formula & space group & case & theory & remark & result \\
\hline
ScGe2NbO6 & No. 38 & ε_biax = -3% in the (001) plane & DFT (PBE) & - & calculated bandgap energy 2.91 eV \\
FeGa2Te4 & No. 111 & ε_biax = +2% in the (001) plane & SevenNet-0 (machine-learned potential) & not the ground state & total energy per atom referenced to zero strain 2.648 meV per atom; mean in-plane stress σ_∥ (positive = tensile) 0.688 GPa \\
NbSiC2 & No. 186 & at a pressure of 10 GPa & PET-OMAD-S (machine-learned potential) & without LO-TO splitting & maximum zone-center phonon frequency (no LO-TO splitting) 772 cm^-1 \\
AlB2P3 & P3m1 & - & DFT (PBE) & - & unit-cell parameter a 3.415 Å; c-axis length 8.644 Å; mass density 2.692 g/cm^3; mean nearest-neighbour distance 2.034 Å; smallest first-neighbour distance of aluminum 2.242 Å; largest Al–ligand distance in the first coordination shell 2.387 Å \\
CdZnW2O8 & No. 3 & ε_biax = -0.8% in the (100) plane & PBEsol+U & - & atomic volume 11.6 A^3/atom \\
Bi2CrMnO6 & No. 15 & - & PBE+U & - & atomic volume 12.7 A^3/atom \\
Ba4RuCoO8 & Cmmm & - & PBE+U & - & net spin moment 0.00 μB per atom \\
HfAgGa2 & No. 123 & ε_biax = -1.5% in the (001) plane & DFT (r2SCAN) & - & density of states within about 0.2 eV of the Fermi energy 0.298 states/eV per atom; average Fermi velocity 7.564 10⁵ m/s; mean in-plane stress σ_∥ (positive = tensile) -3.256 GPa \\
NbW2MoSi8 & No. 10 & ε_biax = -0.5% in the (010) plane & PET-OMAD-S (machine-learned potential) & - & total energy per atom referenced to zero strain 1.003 meV per atom; mean in-plane stress σ_∥ (positive = tensile) -2.281 GPa \\
WMoS3Te & No. 156 & under biaxial strain of +3% in the (0001) plane, other dimensions fixed & hybrid DFT (HSE06) & doubtful: the step to a band edge, which was taken from another method's bands, may not hold here & calculated bandgap energy 0.00 eV \\
PbSnO2 & No. 99 & ε_biax = +3.6% in the (001) plane & DFT (LDA) & without LO-TO splitting & maximum zone-center phonon frequency (no LO-TO splitting) 395 cm^-1 \\
ZrTa2C3 & C2/m & - & DFT (r2SCAN) & - & atomic volume 11.7 A^3/atom \\
Cu3PS4 & Pm & +1.6% biaxial strain in the (001) plane, other dimensions held & DFT (LDA) & - & density of states within about 0.2 eV of the Fermi energy 0.380 states/eV per atom; total energy per atom referenced to zero strain 6.153 meV per atom; mean in-plane stress σ_∥ (positive = tensile) 3.535 GPa \\
2H-AuAlO2 & No. 194 & - & DFT (PBE) & - & calculated bandgap energy 0.63 eV \\
Cr2PAs & No. 31 & - & TPSS & - & density of states within about 0.2 eV of the Fermi energy 0.870 states/eV per atom; spin polarisation near the Fermi level 36.14 %; maximum atom-resolved spin moment 0.979 μ_B \\
GeSiN2O & No. 8 & ε_biax = -0.5% in the (001) plane & DFT (PBE) & without LO-TO splitting & maximum zone-center phonon frequency (no LO-TO splitting) 959 cm^-1 \\